Computed values

an O vacancy with added H near the interface of amorphous HfO2 on amorphous In2O3, 0.0 Å into the amorphous HfO2 from interface 1 by r2SCAN (remark: one site in one model; one charge is only metastable; the glass itself may hold the carrier; the passivant doesn't stay bonded at the defect; includes a wider rearrangement of the stack; its depth differs with its charge; the same calculation in HSE06 missed its lab check) => transition level above valence band of amorphous In2O3 (+3/+1) 2.06 eV